Calculated properties

r2SCAN+rVV10 gives layered hexagonal AlN alloyed with Gd (8.33% of the cation sublattice), flat layers imposed (clamped to the wurtzite phase's (0001) plane at 0% biaxial strain, one quasi-random Al44Gd4N48 cell) a CN_eff(Al) of 3.5, a mean bond length around Al of 1.829 angstrom, a CN_eff(Gd) of 4.3, a mean bond length around Gd of 2.171 angstrom, a CN_eff(N) of 3.3 and a mean bond length around N of 1.832 angstrom. r2SCAN+rVV10 predicts that rock salt Al0.75Sc0.25N with Hf on 6.25% of the cation sites and compensating vacancies on 2.08% of the cation sites (stress-free, one quasi-random Al32Sc12Hf3N48 cell) has a CN_eff(Al) of 5.8, a mean bond length around Al of 2.062 angstrom, a CN_eff(Sc) of 5.9, a mean bond length around Sc of 2.164 angstrom, a CN_eff(Hf) of 5.9 and a mean bond length around Hf of 2.145 angstrom. r2SCAN+rVV10 predicts that wz-Al0.75Sc0.25N with a cation-site Ga concentration of 33.3% (stress-free, one quasi-random Al20Ga16Sc12N48 cell) has a CN_eff(Al) of 4.0, a mean bond length around Al of 1.901 angstrom, a CN_eff(Ga) of 4.0, a mean bond length around Ga of 1.956 angstrom, a CN_eff(Sc) of 4.0 and a mean bond length around Sc of 2.074 angstrom. r2SCAN+rVV10 predicts that layered hexagonal AlN constrained to remain unbuckled with Sc/(total cations) = 50% and the dopants filling entire cation rows along the c direction (stress-free, Al24Sc24N48 cell) has a CN_eff(Al) of 4.3, a mean bond length around Al of 1.982 angstrom, a CN_eff(Sc) of 4.9, a mean bond length around Sc of 2.126 angstrom, a CN_eff(N) of 4.5 and a mean bond length around N of 2.048 angstrom. r2SCAN+rVV10 gives rs-AlN with 8.33 cation% In (stress-free, one quasi-random Al44In4N48 cell) a CN_eff(Al) of 5.9, a mean bond length around Al of 2.034 angstrom, a CN_eff(In) of 6.0, a mean bond length around In of 2.174 angstrom, a CN_eff(N) of 5.9 and a mean bond length around N of 2.042 angstrom. r2SCAN+rVV10 predicts that the polar Pca2₁ phase of ZrO2 with 6.25 cat.% Al and compensating vacancies on 1.56% of O sites (clamped to the polar phase's (001) plane at +1% biaxial strain, in its own lowest orientation, one quasi-random Zr30Al2O63 cell) has a CN_eff(Al) of 4.9, a mean bond length around Al of 1.894 angstrom, a CN_eff(Zr) of 6.4, a mean bond length around Zr of 2.139 angstrom, a CN_eff(O) of 3.2 and a mean bond length around O of 2.120 angstrom. r2SCAN+rVV10 predicts that wz-Al0.83Sc0.17N with a cation-site Y concentration of 16.7% (stress-free, one quasi-random Al32Sc8Y8N48 cell) has a CN_eff(Al) of 3.9, a mean bond length around Al of 1.915 angstrom, a CN_eff(Y) of 4.0, a mean bond length around Y of 2.211 angstrom, a CN_eff(Sc) of 4.0 and a mean bond length around Sc of 2.090 angstrom. r2SCAN+rVV10 predicts that Al-doped orthorhombic Pbcn HfO2 with 6.25% of cation sites doped and charge-compensating O vacancies on 1.56% of O sites (clamped to the polar phase's (111) plane at +3% biaxial strain, in its own lowest orientation, one quasi-random Hf30Al2O63 cell) has a CN_eff(Al) of 5.4, a mean bond length around Al of 1.913 angstrom, a CN_eff(Hf) of 5.8, a mean bond length around Hf of 2.086 angstrom, a CN_eff(O) of 2.9 and a mean bond length around O of 2.073 angstrom. r2SCAN+rVV10 gives wurtzite AlN with Ca on 4.17% of the cation sites and V on 2.08% of the cation sites (stress-free, one quasi-random Al45Ca2VN48 cell) a CN_eff(Al) of 4.0, a mean bond length around Al of 1.892 angstrom, a CN_eff(Ca) of 4.0, a mean bond length around Ca of 2.219 angstrom, a CN_eff(V) of 4.0 and a mean bond length around V of 1.825 angstrom. r2SCAN+rVV10 gives (Zn, W)-codoped w-AlN with Zn on 12.5% and W on 4.17% of cation sites (stress-free, one quasi-random Al40Zn6W2N48 cell) a CN_eff(Al) of 3.9, a mean bond length around Al of 1.886 angstrom, a CN_eff(Zn) of 3.9, a mean bond length around Zn of 2.021 angstrom, a CN_eff(W) of 3.9 and a mean bond length around W of 1.871 angstrom. r2SCAN+rVV10 predicts that layered hexagonal AlN alloyed with Sc (41.7% of the cation sublattice), flat layers imposed (stress-free, one quasi-random Al28Sc20N48 cell) has a CN_eff(Al) of 4.6, a mean bond length around Al of 1.985 angstrom, a CN_eff(Sc) of 4.8, a mean bond length around Sc of 2.115 angstrom, a CN_eff(N) of 4.6 and a mean bond length around N of 2.032 angstrom. r2SCAN+rVV10 gives layered hexagonal (held flat) AlN with Ge on 6.25% of the cation sites and compensating vacancies on 2.08% of the cation sites (stress-free, one quasi-random Al44Ge3N48 cell) a CN_eff(Al) of 4.6, a mean bond length around Al of 1.941 angstrom, a CN_eff(Ge) of 4.4, a mean bond length around Ge of 1.912 angstrom, a CN_eff(N) of 4.5 and a mean bond length around N of 1.940 angstrom.